trigonal ordered Cs0.5K0.5Se0.5S0.5 [P3m1, No. 156]; r²SCAN; lowest optical phonon at the zone centre (negative if imaginary) 67.06 cm⁻¹; mean lattice thermal conductivity at 300 K 0.865 W/(m K); lattice thermal conductivity across the c axis at 300 K 0.919 W/(m K); lattice thermal conductivity along the c axis at 300 K 0.757 W/(m K); mean lattice thermal conductivity at 300 K with a single isotope of each element 0.866 W/(m K)
trigonal Ga2Al2N3As [P3m1, No. 156], (0001)-plane biaxial strain: +3%; rMS-RPBEl; volume 13.9 Å³ per atom
ε-Cu3Sn [Pmmn], +1.5% shear strain between [010] and [100]; BEEF-vdW; density of states within about 0.2 eV of the Fermi level 0.274 states/eV per atom; energy relative to the unstrained cell 0.547 meV/atom; shear stress 0.769 GPa
hexagonal VPdGa [P-62m, No. 189]; optB86b-vdW+SOC; density of states within about 0.2 eV of the Fermi level 1.172 states/eV per atom; largest spin moment on one atom 0.436 μB; largest orbital moment on one atom, in size 0.001 μB
hexagonal YZn5 [P6/mmm, No. 191]; vdW-DF-cx (remark: doubtful: it includes the strain energy of another functional's geometry); energy of formation -0.31 eV per atom
trigonal ordered Hg0.25Zn0.75Se0.25Te0.75 [P3m1, No. 156]; r²SCAN (remark: doubtful: the gap is so narrow that the bands may be inverted); mean electron mass 0.07 electron masses
tetragonal ScZrRuAu [P4mm, No. 99]; vdW-DF3-opt2; energy of formation -0.67 eV per atom
monoclinic Cu2HgIn2Se5 [Cm, No. 8]; r²SCAN; volume 25.5 Å³ per atom